[transition-state theory on rev-vdW-DF2//r²SCAN+rVV10 (no better than guessing on published processes)] bare TiN(100) versus amorphous SiO2 with 4.1 OH per nm², initial uptake of ZrCl4 after the inhibitor (dimethylamino)trimethylsilane (100 Pa; a layer with a one-molecule gap in each cell wherever it stays), precursor at 10 Pa (remark: this method missed its lab check on sticking probabilities; first steps on ideal surfaces, not a film's selectivity; one patch of a glass that a learned potential made; the slab has a lower form; this approach missed its lab check on selectivity; uptake on SiO2 may be too high; uptake on TiN(100) may be too high): log10 of the uptake rate on TiN(100) over that on SiO2 (150 °C) = 2.7, log10 of the uptake rate on TiN(100) over that on SiO2 (250 °C) = 3.0